Computed values

[r2SCAN+rVV10] initially bare α-Al2O3(0001), after adsorbing 10.2 HBr per nm², 1.37 nm² cell (remark: a rebuilt layer, which a real surface needn't reach; from a provisional projection): mean ICOHP of the intact Al–O back bonds before modification, for surface Al bonded to 1 Br of the added atoms = -5.02 eV, mean ICOHP per intact Al–O back bond in the modified surface, surface Al carrying 1 added Br = -4.87 eV
[PBEsol ΔSCF on r2SCAN geometries] rutile TiO2, titanium vacancy, charge -4, atom: O with 2 Ti at 1.82 Å, 2.1 Å from the defect (remark: such values missed their lab check): O 1s core-level binding energy shift from the defect-free crystal = -0.14 eV
[PBEsol on HSE06 geometries] zinc-blende SiGe [F-43m], vacancy of Ge next to a vacancy of Si, an ordered alloy, charge -3, spin 1/2, about C1 symmetry, nucleus: Si with 3 Ge at 2.41 to 2.51 Å, 5.55 Å from the atom with the most spin (remark: sensitive to the k-mesh; rough, as it's sensitive to the k-mesh; the isotropic part lacks core polarization): A_iso(²⁹Si) = 1.11 MHz, axial component b of the ²⁹Si hyperfine tensor (A∥ = a + 2b) = -1.78 MHz
[DD-PBE0 on HSE06 geometries] monoclinic HfO2 [P21/c], interstitial titanium, charge -1, spin 1/2, about C1 symmetry, nucleus: Hf with 7 O at 2.03 to 2.27 Å, 5.09 Å from the atom with the most spin: Voronoi spin population of the atom = 0.007 electrons
[rev-vdW-DF2//r2SCAN+rVV10] bare Cu(111), reaction HfCpCl3 → Hf(C5H5)Cl2* + Cl* (HfCpCl3 = trichloro(cyclopentadienyl)hafnium) at a full inhibitor layer of aniline (bound by aniline → C6H6N* + ½ H2; 5.4 per nm²), less one molecule per cell,, 1.48 nm² cell (remark: not checked against measurements): E_TS − E(separated reactants) = 1.68 eV, E_a from the adsorbed state = 2.20 eV, increase in TS energy caused by the inhibitor, relative to the uninhibited surface, each at its best site = 2.25 eV, energy of the adsorbed products relative to the separated reactants = 0.28 eV
[rev-vdW-DF2 with spin-orbit coupling] two-layer PtS2 with antiparallel alignment and atomic planes ordered AbC AcB from bottom to top, ε_xx = ε_yy = +4%, atomic planes listed from the bottom, A/B/C for anions and a/b/c for cations (remark: not checked against measurements): valence band edge E_v relative to the upper vacuum level (at fractional position 0.25 along the line from Γ to K) = -5.947 eV, proportion of the valence-band-edge state localised in layer 1 from the bottom = 55 %, proportion of the valence-band-edge state localised in layer 2 from the bottom = 45 %, E_C − E_vac (vacuum above, CBM at k = Γ + 0.52(M − Γ)) = -5.106 eV, CBM weight on layer 1 from the bottom = 38 %, CBM weight on layer 2 from the bottom = 62 %
[HSE06 on r2SCAN geometries] In-Ga-O in the amorphous phase (In:Ga at. ratio 2:1), In atom (bonded to 5 O; 2.99 Å from the defect) at interstitial H (charge -1; as H on metal; nearest metals In at 1.9 Å, In at 1.9 Å, In at 2.8 Å, In at 3.0 Å and In at 3.3 Å) (remark: such values missed their lab check, which had only other elements; a learned potential made the glass; usually not the lowest form at this charge; includes a lasting rearrangement of the glass): ¹¹⁵In nuclear quadrupole coupling constant (C_Q) = -138 MHz
[HSE06 on r2SCAN geometries] a-In–Ga–Zn–O with cation ratio In:Ga:Zn = 4:2:3, O atom (of a hydroxyl; neighbours In at 2.08 Å (which has 6 O), In at 2.18 Å (5 O), Zn at 2.27 Å (5 O); H at 1.010 Å; 1.01 Å from the defect) at interstitial H (charge +1; as a hydroxyl; nearest metals Zn at 2.5 Å, Zn at 2.5 Å, In at 2.5 Å, Ga at 2.8 Å and Ga at 2.8 Å) (remark: such values missed their lab check; a learned potential made the glass): ¹⁷O NMR quadrupolar coupling parameter C_Q = 4.86 MHz, EFG asymmetry parameter η = 0.55
[rev-vdW-DF2//r2SCAN+rVV10] bare (0001) face of ruthenium, reaction [C2H3O2]* + Hf(NMe2)4 → NMe2* + [C2H3O2]Hf(NMe2)3* (Hf(NMe2)4 = tetrakis(dimethylamido)hafnium) at a full inhibitor layer of acetic acid (bound by AcOH → C2H3O2* + ½ H2; 7.6 per nm²), cell footprint 1.57 nm² (remark: not checked against measurements; from a constrained structure, not a true saddle; its electronic state is in doubt): E_TS − E(separated reactants) = 4.78 eV, E_a from the adsorbed state = 5.27 eV
[r2SCAN] oxygen vacancy with adjacent nitrogen substitution (2 N for 2 O) close to the interface of amorphous SiO2 on amorphous InGaZnO4 (model 2), z = 3.2 Å into amorphous InGaZnO4, with z = 0 at interface 1 (remark: one site in one model; a metastable level in HSE06; the glass itself may hold the carrier; a nearby site is lower; a lower state of another sort isn't counted; includes a wider rearrangement of the stack; the same calculation in HSE06 missed its lab check): (+1/0) charge transition level above the VBM of amorphous InGaZnO4 = 0.62 eV
[ωB97M-V/SMD//B3LYP-D4] Si–N bond cleavage by F⁻ in the silicon nitride cluster model Si(NH2)3-NHSiH3 in aqueous solution, explicit solvation by 3 further H2O, 1 mol dm⁻³ etchant, by an associative mechanism (remark: this method missed its lab check; the change with temperature is unreliable; ωB97M-V's Si-N barriers are far below those from measured etch rates): Gibbs free energy of activation ΔG‡ at 80 °C for the greatest climb from the reactants or any previously reached minimum = 97.0 kJ mol⁻¹, log₁₀(k_TST/s⁻¹) per bond (80 °C, [etchant] = 1 M) = -1.5
[r2SCAN+rVV10] amorphous InGaZnO4 surface with an OH density of 6.9 nm⁻², reaction O-SiH2(NHtBu)* + H2O → O-SiH2(OH)* + tBuNH2 (co-reactant's ligand exchange; following O-H* + SiH2(NHtBu)2 → O-SiH2(NHtBu)* + tBuNH2; the grafted Si is bonded to one O of the surface), cell cross-section 1.16 nm² parallel to the surface (remark: not checked against measurements; one patch of a glass that a learned potential made): E_ads of the unreacted molecule (negative = bound) = -0.71 eV, reaction energy from separated reactants to separated products = -0.41 eV, energy of reaction from isolated reactants to adsorbed products, before any product desorbs = -1.03 eV, desorption energy of the gaseous product = 0.61 eV
[harmonic transition-state theory on optB88-vdW//rev-vdW-DF2] dissociation step *CH3NCH2CH → *CH3N + *CH2CH on the (111) facet of NiSi terminated by both Ni and Si (remark: the same calculation in rev-vdW-DF2 missed its lab check on barriers): log10 of the forward rate constant in s⁻¹ at 200 °C = -0.2, log10 of the forward rate constant in s⁻¹ at 300 °C = 2.2, log10 of the forward rate constant in s⁻¹ at 400 °C = 3.8, 300 °C reverse rate constant per site at unit coverages, log10(k/s⁻¹) = -3.6
[harmonic transition-state theory on rev-vdW-DF2] splitting of an adsorbed CO species into atomic C and atomic O, both adsorbed on Mo(110) (remark: this method missed its lab check on barriers): log10 of the forward rate constant in s⁻¹ at 200 °C = 3.9, log10 of the forward rate constant in s⁻¹ at 300 °C = 5.4, log10 of the forward rate constant in s⁻¹ at 400 °C = 6.4, 300 °C reverse rate constant per site at unit coverages, log10(k/s⁻¹) = -9.0, log10 of the reaction probability per gas-surface collision at 300 °C = 0.0
[ωB97M-V//ωB97X-D3(BJ)] gas-phase dissociative ionization e⁻ + AlCl2(NMe2) → AlCl2⁺ + NMe2 + 2 e⁻ (remark: not checked against measurements): thermochemical onset at 0 K = 11.78 eV
[transition-state theory on optB88-vdW//r2SCAN+rVV10] methylated amorphous SiO2 (a model of SiOCH), with 2.8 Si-CH3 and 1.4 OH per nm², reaction O-H* + Ru(tmm)(CO)3 → O-Ru(CO)3(tmm·H)* (Ru(tmm)(CO)3 = tricarbonyl(trimethylenemethane)ruthenium) at a full inhibitor layer of butyltrihydroxysilane (bound by Si(nBu)(OH)3 → SiC4H11O3* + H*; 2.8 per nm²), 1.45 nm² cell, gas at 10 Pa (remark: not checked against measurements; from a constrained structure, not a true saddle; one patch of a glass that a learned potential made; the slab may have a lower form; the true top may be higher; with estimated vibrations): log10 of the rate constant from the adsorbed state in s⁻¹ at 250 °C = -7.9
[r2SCAN+rVV10] P42/nmc tetragonal HfO2, Tb on 12.5% of cation sites, compensating O vacancies on 3.12% of O sites, cell and ions relaxed to zero stress, single Hf28Tb4O62 SQS cell (remark: the tetragonal cell is distorted, and is tetragonal only on average): CN_eff(Tb) = 7.8, average bond length of Tb = 2.353 Å, CN_eff(Hf) = 6.6, average bond length of Hf = 2.134 Å, CN_eff(O) = 3.4, average bond length of O = 2.153 Å
[scalar-relativistic r2SCAN] isolated neutral F–Os atom pair, lowest electronic state found, unrestricted calculation: spin-squared expectation value ⟨S²⟩ at 0.5 Å = 3.76, spin-squared expectation value ⟨S²⟩ at 0.6 Å = 3.76, spin-squared expectation value ⟨S²⟩ at 0.7 Å = 0.77, spin-squared expectation value ⟨S²⟩ at 0.8 Å = 0.76, spin-squared expectation value ⟨S²⟩ at 0.9 Å = 0.76, spin-squared expectation value ⟨S²⟩ at 1 Å = 0.76
[r2SCAN ΔSCF on r2SCAN+rVV10 geometries] (0001)-oriented β-Si3N4 with surface concentrations of 6.0 × 10¹⁴ NH2/cm² and 6.0 × 10¹⁴ NH/cm², N atom (in CH5AlN; bonded to 2 H and Al; accepting 3 H bonds from N) of the adsorbed product of the step N-AlMe2* + NH3 → N-AlMe(NH2)* + CH4 (earlier: AlMe3 monomer binds at N-H and loses Me as CH4), surface coverage 0.67 nm⁻² (remark: not checked against measurements; the product may have lower forms): nitrogen 1s core-electron binding energy shift (ΔCEBE) from N bonded to 3 H in gaseous NH3 = -3.79 eV, N 1s BE shift, initial-state part (reference: N bonded to 3 H in gas-phase NH3) = -1.41 eV, final-state term of ΔBE(N 1s) vs. gas-phase NH3 (reference N bonded to 3 H) = -2.38 eV
[RPBE on rescaled rev-vdW-DF2 geometries] substitutional Ti at a top-layer Sc site of the Sc-terminated ScSi(010) surface, axes c < a < b (remark: the same calculation in rev-vdW-DF2 missed its lab check on pure metals): substitution energy E_sub (Ti on the Sc site, elemental solid reference states) = 0.72 eV, ΔE_seg (this site minus the equivalent site at 4.8 Å depth) = 0.30 eV
[transition-state theory on r2SCAN-D4//PBE0-D3(BJ) with Lindemann falloff] gas-phase reaction Ni(tmeda)Cl2 → Ni(CH3N(CH2)CH2CH2N(CH3)CH3)Cl + HCl, tmeda: tetramethylethylenediamine (remark: the same calculation in ωB97M-V missed its lab check on main-group rates; the saddle lies below the separated products; a ground state's spin is unsure; a bond opens before this saddle, over an unknown barrier): log10 of the upper limit to the rate constant in s⁻¹ at 300 °C in 100 Pa of N2 = -4.2
[ωB97M-V/SMD//B3LYP-D4] the aqueous oxidation of the Si-Si bond of SiH2(OH)-SiH2SiH3 (a cluster model of silicon) by H2O2, 3 further explicit waters, etchant at 1 mol/L, multistep oxidation (remark: this method missed its lab check): ΔE_el(separated reactants → reactant complex) = -35.4 kJ mol⁻¹, relative electronic energy of TS1 (Si–O formation and H transfer, separated reactants set to zero) = 16.8 kJ mol⁻¹, electronic energy of the adduct intermediate relative to the separated reactants = 11.6 kJ mol⁻¹, electronic energy of the second transition state relative to the separated reactants (Si-O forms, Si-Si breaks, O-O breaks and H transfer) = 46.0 kJ/mol, product complex (PC) electronic energy relative to infinitely separated reactants = -568.1 kJ mol⁻¹
[CCSD(T) with measured sublimation enthalpies] reaction Ni(Me-amd)2(g) → Ni(s) + 2 CH3NCCH2(g) + 2 HCN(g) + 3 H2(g), Me-amd: N,N'-dimethylacetamidinate: enthalpy of reaction at 298 K = 5.43 eV
[r2SCAN + Boltzmann transport with a constant relaxation time] ScCoB4 [Pbam], r2SCAN structure, axes c < a < b (remark: this method missed its lab check on Hall coefficients for a constant mean free path; the mean Hall coefficient's sign depends on the scattering that is assumed): low-field Hall coefficient R_0 for H ∥ a at T = 295 K = 2.42 ×10⁻¹⁰ m³/C, ordinary Hall effect (OHE) coefficient in a weak b-axis magnetic field at 295 K (negative for electrons) = 6.33 ×10⁻¹⁰ m³/C, low-field ordinary Hall coefficient R_H at 295 K for B ∥ c = -3.48 ×10⁻¹⁰ m³/C, ordinary ⟨R_H⟩ (295 K, B → 0, orientation average) = 1.76 ×10⁻¹⁰ m³/C
[r2SCAN+rVV10] bare TiN(100), reaction [C2H3O2]* + MoO2Br2 → Br* + [C2H3O2]MoO2Br* at a full inhibitor layer of acetic acid (bound by AcOH → C2H3O2* + ½ H2; 5.6 per nm²), 1.78 nm² cell (remark: not checked against measurements; from a constrained structure, not a true saddle; the constraint may raise the top): E_TS − E(separated reactants) = 0.37 eV
[r2SCAN] diamond cubic Si [Fd-3m], interstitial Cd, charge +2 (remark: such values missed their lab check; one k-point can split like atoms by about 0.3 eV; the frozen core may make Si's shifts 10 to 20% too large): ΔE_B(Si 2p) relative to the perfect crystal (initial state, mean of 4 atoms 2.5 Å from the defect centre) = 1.13 eV, ΔE_B(Si 2p) relative to the perfect crystal (initial state, mean of 6 atoms 2.8 Å from the defect centre) = 0.92 eV, ΔE_B(Si 2p) relative to the perfect crystal (initial state, mean of 5 atoms 4.5 Å from the defect centre) = 0.53 eV
[HISS] bixbyite In2O3, indium vacancy, In site in a shell of 6 O, mean radius 2.19 Å, charge states +1 and 0 with net moments of 2 μB and 1 μB respectively (remark: the same atoms are lower as another defect; this method missed its lab check): donor level (0/+) above E_v = 1.37 eV, donor level (0/+) below E_c = 2.18 eV
[r2SCAN] wurtzite AlN with Mg on 25% of the cation sites and Hf on 25% of the cation sites, with the dopants confined to every second basal plane, stress-free, Al24Mg12Hf12N48 cell (remark: not checked against measurements): cell length a = 3.297 Å, c-axis lattice parameter = 5.157 Å
[r2SCAN+rVV10] anatase polymorph of TiO2 doped substitutionally with 1 Sc (for Ti) and interstitially with 1 H per 16 formula units, lowest-energy configuration found, zero stress, space group Pm, axes of the ideal anatase cell with a ≤ b (remark: this method missed its lab check): soft-mode frequency along the a axis = 257 cm-1, soft-mode wavenumber along b = 247 cm-1, soft phonon frequency for polarization along c = 322 cm-1, relative contribution of the soft mode to the lattice dielectric constant along a = 0.38, soft-mode fraction of the ionic dielectric constant along b = 0.42, fraction of the c-axis ionic permittivity due to the soft mode = 0.14
[HSE06 on r2SCAN+rVV10 geometries] zinc blende AlN with Y on 25% of the cation sites, stress-free, one quasi-random Al36Y12N48 cell (remark: not checked against measurements): total energy difference with respect to the wurtzite phase = 155.3 meV per formula unit
[r2SCAN on HSE06 geometries] zinc-blende GaAs [F-43m], vacancy of Ga, charge 0, spin 3/2, about C3v symmetry, nucleus: As with 3 Ga at 2.45 to 2.46 Å, 3.85 Å from the atom with the most spin, mean of 3 alike (remark: rough, as it's sensitive to the k-mesh): ⁷⁵As NQCC = 38.4 MHz
[HSE06 ΔSCF on r2SCAN+rVV10 geometries] bare Ge(100) slab with p(2×2) dimer buckling, C atom (bonded to H and 2 C; one of 5 alike) of intact adsorbed aniline, surface coverage 0.78 nm⁻² (remark: less sure, as electrons probably drifted into a level that the hole pulls down): C 1s XPS peak position on a binding-energy scale zeroed at the adsorbate-free surface's vacuum level and calibrated with one measured line = 290.01 eV